Cr at the (11-22)[1-100] symmetric tilt grain boundary in hcp Ru, one solute atom per 0.95 nm² | r²SCAN (remark: not checked against measurements; the host has moments that may be an artifact) | E_seg^FS (substitutional site in bulk Ru → most stable site on either fracture surface, negative = bound): -0.47 eV